Calculated properties

Formula  Case  Theory  Remark  Nuclear quadrupole coupling constant C_Q of ¹⁷O [MHz]  Electric field gradient asymmetry parameter
amorphous Ga-Zn oxide (Ga:Zn = 5:1)  O atom (bonded to 3 Ga; 3.71 Å from the defect) at interstitial H (charge -1; as H on metal; nearest metals Ga at 1.6 Å, Ga at 2.3 Å, Ga at 2.8 Å, Ga at 2.9 Å and Zn at 3.0 Å)  r2SCAN  such values missed their lab check; a learned potential made the glass; usually not the lowest form at this charge  6.13  0.54
reduced-density amorphous InGaZnO4 (ρ = 5.53 g cm⁻³)  O atom (bonded to 1 In, 1 Ga and 2 Zn; 3.98 Å from the defect) at interstitial H (charge +1; as a hydroxyl; nearest metals Ga at 2.3 Å, Zn at 2.4 Å, Zn at 2.5 Å, Zn at 2.5 Å and Ga at 2.9 Å)  r2SCAN  such values missed their lab check; a learned potential made the glass  2.33  0.31